Calculated properties

crystal; space group; case; theory; E_f [eV per atom]
OsMo7Se16; P1; no spin; r2SCAN+rVV10; -0.6
β-NbPt3; -; -; r²SCAN; -0.7
CdPo; F-43m; -; HSEsol; -0.3
La4PtCu3; Pmm2; -; r²SCAN; -0.4